HSE06 on r²SCAN geometries predicts that an O atom (bonded to 4 In; 3.57 Å from the defect) at an O vacancy holding one H (charge -1; as H on metal; the missing O was bonded to 3 In and 1 Zn; nearest metals In at 2.0 Å, In at 2.0 Å, Zn at 2.3 Å, In at 2.5 Å and In at 3.7 Å) in amorphous In-Ga-Zn oxide (In:Ga:Zn = 5:1:3) (remark: such values missed their lab check; a learned potential made the glass; it may ionize in a larger cell; metals trap two of the electrons, and in HSE06 such forms are almost never as stable as charge +1) has a C_Q(¹⁷O) of 3.38 MHz. LAK on r²SCAN geometries gives an O atom (bonded to 1 In and 3 Zn; 2.87 Å from the defect) at an O vacancy holding two H (charge 0; as two H on metals; the missing O was bonded to 4 In; nearest metals In at 2.2 Å, In at 2.3 Å, In at 2.4 Å, In at 2.8 Å and Zn at 3.0 Å) in a-In–Ga–Zn–O with cation ratio In:Ga:Zn = 2:1:3 (remark: such values missed their lab check; a learned potential made the glass) a C_Q(¹⁷O) of -2.54 MHz. LAK on r²SCAN geometries predicts that an O atom (bonded to 3 In and 1 Zn; 2.65 Å from the defect) at an O vacancy holding one H (charge +1; as H on metal; the missing O was bonded to 2 In, 1 Ga and 1 Zn; nearest metals Ga at 1.8 Å, Zn at 2.3 Å, In at 2.6 Å, In at 2.9 Å and In at 3.1 Å) in a-In–Ga–Zn–O with cation ratio In:Ga:Zn = 3:1:1 (remark: such values missed their lab check; a learned potential made the glass) has a C_Q(¹⁷O) of 3.09 MHz. r²SCAN with semicore states predicts that an O atom (bonded to 2 In and 1 Ga at 1.85 to 2.11 Å) in amorphous In-Ga-Zn oxide (In:Ga:Zn = 1:2:1) (defect-free, quenched sample 6) (remark: such values missed their lab check; a learned potential made the glass) has a C_Q(¹⁷O) of 3.65 MHz.